Calculated properties

At the r2SCAN level, F1 Li1 in Fm-3m (-0.5% uniaxial strain along [001]) shows an energy difference ΔE with respect to the unstrained lattice of 0.021 meV atom⁻¹ and a uniaxial stress (tension positive) of -0.630 GPa.
At the PBEsol level, Ag5 In3 S4 in Cm shows an enthalpy of formation of -0.02 eV per atom.